| Formula | Symmetry | Theory | Remark | E_form [eV per atom] |
|---|---|---|---|---|
| Ru2Ni2Co | No. 71 | PET-OMat-S (machine-learned potential) | - | 0.12 |
| Ba2SrPbTe3S | No. 6 | DFT-r2SCAN | - | -1.74 |
| Nb3Ru | No. 123 | DFT-PBEsol | - | -0.21 |
| Rh3Al5 | No. 99 | DFT-r2SCAN | - | -0.55 |
| TiAuSi2 | No. 123 | DFT (LDA) | - | -0.34 |
| Sr2CdCu | No. 160 | DFT-PBEsol | - | -0.11 |
| Ti6PdIn | Pm-3 | SCAN+rVV10 | - | -0.34 |
| Cu2CaGeTe4 | I-42m | r2SCAN+D3(BJ) | doubtful: it includes the strain energy of another functional's geometry | -0.44 |
| HfIr2In | I4/mmm | DFT-r2SCAN | - | -0.76 |
| PbZn3Se4 | R3m | DFT-r2SCAN | - | -0.70 |
| Bi6O8S | No. 148 | DFT-PBEsol | - | -1.14 |
| ordered SnSe0.8Te0.2 | No. 71 | DFT-PBEsol | - | -0.41 |
| Hg4S3Te | Pmn21 | DFT-r2SCAN | - | -0.21 |
| ordered Cd0.2Zn0.8Se0.4Te0.6 | No. 160 | DFT-HSE06 | - | -0.69 |
| MgZn6O7 | No. 160 | DFT-PBEsol | - | -1.63 |
| YInSe2 | No. 160 | DFT-HSE06 | - | -1.46 |
| KCdSbBrCl5 | No. 1 | SG4 | doubtful: it includes the strain energy of another functional's geometry | -1.14 |
| VWCN | P3m1 | OFR2 | doubtful: it includes the strain energy of another functional's geometry | -0.73 |
| ZnGa2SnN4 | I-4 | AM05 | doubtful: it includes the strain energy of another functional's geometry | -0.24 |
| ordered Cs0.25K0.25Rb0.5AgTe | No. 107 | AM05 | doubtful: it includes the strain energy of another functional's geometry | -0.56 |
| ordered LaTa0.5Nb0.5Se4 | No. 5 | PET-OMAD-S (machine-learned potential) | - | -1.08 |
| Zr2TiGa | No. 123 | DFT-HSE06 | doubtful: it includes the strain energy of another functional's geometry | -0.30 |
| VRuGe | No. 187 | RPA@r2SCAN | - | -0.25 |
| YRuRhAs2 | No. 119 | DFT-PBEsol | - | -0.79 |
| ordered Nb0.5Ta0.5C | No. 99 | BEEF-vdW | - | -0.62 |
| Ca4Sn3As5 | No. 8 | BEEF-vdW | - | -0.59 |
| Ag2AlBSe4 | I-4 | PET-OMAD-S (machine-learned potential) | - | -0.31 |
| Mg3AsClI2 | No. 6 | DFT-PBEsol | - | -1.04 |
| MnPt3Ga2 | P-3m1 | WC | not the ground state; doubtful: it includes the strain energy of another functional's geometry | -0.51 |
| PbSi2CGe2 | No. 44 | DFT-PBEsol | - | 0.44 |
| InGa2N2As | Imm2 | MS-PBEl | - | 0.02 |
| Sn4Si3Ge3 | Cm | DFT-HSE06 | - | 0.09 |